Calculated properties

formula  space group  case  functional  remark  defect formation energy [eV]
In5AlNP5  Cm  neutral In vacancy (site 1 of 5), 24-atom cell, from the pure elements  r2SCAN+D4  -  4.53
Pd2Au3In3  P31m  neutral Pd-on-In antisite, 24-atom cell, from the pure elements  GGA-PBEsol  -  0.58
Sc3Al3WO12  R3  neutral vacant Al site, 38-atom cell, from the pure elements  GGA-PBEsol  -  9.91
ordered Ge0.4Si0.6C  Imm2  neutral C-on-Ge antisite (next to 2 C), 50-atom cell, from the pure elements  PET-OMat-S (machine-learned potential)  -  0.16
SnSi7Ge8  Amm2  neutral Sn-on-Si antisite (site 3 of 4), 48-atom cell, from the pure elements  GGA-PBEsol  doubtful: it relaxed to a cell whose proportions differ from the given one's by over 8%  0.10
Au7Cu2  P-62m  neutral B interstitial, 27-atom cell, Au-rich  r²SCAN  doubtful  1.33
MnCr2GeS6  R3  neutral Cu interstitial, 30-atom cell, from the pure elements  r²SCAN  -  0.29
ordered SnSi2.5Ge2.5C  P1  neutral Ge-on-Sn antisite (next to 4 Ge), 28-atom cell, from the pure elements  DFT-LDA  doubtful: it includes the strain energy of another functional's geometry  -0.40
Pt3Ag2  P1  neutral vacant Ag site (site 3 of 4), 30-atom cell, Pt-rich  MS-B86bl  doubtful: it includes the strain energy of another functional's geometry  1.41
TiAgCu4  F-43m  neutral vacant Cu site, 24-atom cell, from the pure elements  GGA-PBEsol  -  1.05
Hf3NbCN2  Imm2  neutral vacant Nb site, 35-atom cell, from the pure elements  GGA-PBEsol  -  3.99
Fe5Ni3B4  Amm2  neutral Fe-on-Ni antisite (next to 4 B, 5 Fe and 6 Ni), 36-atom cell, from the pure elements  HSE  doubtful: it includes the strain energy of another functional's geometry  0.24